First-principles data

Calculations on Ru3MgY4 in P4/mmm, no. 123 with r2SCAN yield an ωp of 4.03 eV, a root-mean-square Fermi velocity of 4.98 ×10⁵ m/s, an electrical resistivity times electron MFP of 16.1 ×10⁻¹⁶ Ω m², a ħω_p,min of 3.68 eV, a highest plasma frequency ωp in any direction of 4.64 eV and a ρ0λ along the best axis of 12.9 ×10⁻¹⁶ Ω m².
Calculations on KOH in Cmc21, no. 36 with r2SCAN yield a theoretical smallest valence-to-conduction band separation at the same k-point of 4.58 eV.
With r2SCAN, we obtain for BaPd2Ga2Al in Cmcm an average Bader charge of Ba of 1.17 e, an average Bader charge of Pd of -1.18 e, an average Bader charge of Ga of -0.11 e and an average Bader charge of Al of 1.42 e.
With r²SCAN+U, we obtain for WCoCa2O6 in C2/m, no. 12 a K0 of 154 GPa.
With HSE06, we obtain for K3CeNp2S6 in C2/m a theoretical smallest valence-to-conduction band separation at the same k-point of 1.75 eV.
Calculations on Bi8Cu3Y4 in P-4m2, no. 115 with r²SCAN+rVV10 yield a ⟨V_Bader⟩(Y) of 17.2 Å³, a ⟨V_Bader⟩(Cu) of 16.4 Å³ and a ⟨V_Bader⟩(Bi) of 33.2 Å³.
With r2SCAN, we obtain for AlNiTh in P-62m, no. 189 a Fermi-level density of states of 0.37 per eV per atom.
With r2SCAN, we obtain for SrAu2GaAl in P4/nmm an interband ε2 at 3 eV of 4.7 and an interband ε2 at 5 eV of 6.1.